First-principles data

1. BiCuO₆V (P-1): r2SCAN+rVV10 net moment 0.00 μB/atom
2. Al₂MnO₂Ru₃Zr₆ (R-3m): r2SCAN meta-GGA volume 15.7 Å³/atom
3. AsBaNSn₂ (P-1): r2SCAN meta-GGA volume 33.4 Å³/atom
4. Fe₃NaO₅ (F23): r2SCAN+U bulk modulus 47 GPa
5. K2Gd3YCl8 (P-1): r2SCAN meta-GGA volume 26.9 Å³/atom
6. Cu9Ta10F60 (P-1): r2SCAN+U energy of formation -3.01 eV/atom
7. Ag₃Ni₂O₆ (C2/m): r2SCAN meta-GGA bulk modulus 115 GPa
8. Bi₂Sb₄Te₃ (P-3m1): r2SCAN+rVV10 net moment 0.00 μB/atom
9. La₅N₆Ni₂Sr (P4/mmm): r2SCAN meta-GGA density 6.57 g/cm³, energy above competing phases 5 meV/atom, cohesive energy 5.49 eV/atom, states at Fermi level 0.20 per eV per atom
10. Al₄P₆S₁₈ (C2): r2SCAN+rVV10 volume 20.5 Å³/atom
11. Ga₂Ni₂O₅ (C2): r2SCAN+U energy of formation -1.77 eV/atom
12. AlRhSr (P2₁3): r2SCAN meta-GGA net moment 0.00 μB/atom
13. Bi₂IrTe₆V (P2₁): r2SCAN+rVV10 largest atomic moment 2.07 μB, magnetisation 0.00 T, lead of parallel spins over the best other order -2 meV per magnetic atom
14. Pb₂Sb₂Te₃(11-26) surface (R-3m): r2SCAN+rVV10 (remark: perhaps lowered by a distortion) surface energy 0.31 J/m2
15. AgAuSe (C2/m): r2SCAN meta-GGA net moment 0.00 μB/atom
16. Al₄O₈Si (P2₁/c): HSE06 hybrid DFT energy of formation -3.00 eV/atom